First-principles data

[optB88-vdW//rev-vdW-DF2] RuCp2 adsorbed on Ru(10-11) (remark: the same calculation in rev-vdW-DF2 missed its lab check on binding energies): harmonic ΔG_ads at 200 °C, 10 Pa = -0.07 eV, harmonic ΔG_ads at 300 °C, 10 Pa = 0.18 eV, harmonic ΔG_ads at 400 °C, 10 Pa = 0.43 eV
[HSE06 (partly with r²SCAN force constants) + T-matrix and Boltzmann transport] α-Ga2O3 [R-3c], P on Ga's site, charge +2, no free-carrier scattering, 1e20 defects/cm³, averaged over directions (remark: the same calculation in r2SCAN missed its lab check on dopants that give free carriers; the defect's scattering is probably a little low): lattice thermal conductivity (T = 300 K, boundary mean free path Λ_b = 20 nm) = 5.23 W/m-K, lattice thermal conductivity (T = 300 K, boundary mean free path Λ_b = 100 nm) = 7.84 W/m-K, lattice thermal conductivity (T = 300 K, boundary mean free path Λ_b = 1000 nm) = 11.4 W/m-K